compound, case, functional, Ni-Cl distance in the transition state (breaking bond) [Å], magnitude of the transition state's imaginary frequency (rigid slab) [cm-1], net Bader charge on the adsorbate in the transition state [e], zero-point correction to the forward barrier [eV]
the reaction NiCl2* → NiCl* + Cl* on Ni-terminated δ-Ni2Si(100) (axes b < a < c) precovered with 11.5 H per nm², 1.05 nm² cell, rev-vdW-DF2, 2.87, 49, -0.76, -0.02
splitting of surface-bound NiCl2 into surface-bound NiCl and Cl on the Ni/Si-terminated (111) face of NiSi already carrying 2.6 adsorbed silicon atoms per square nanometer, 1.16 nm² surface supercell, rev-vdW-DF2, 2.86, 71, -1.47, -0.01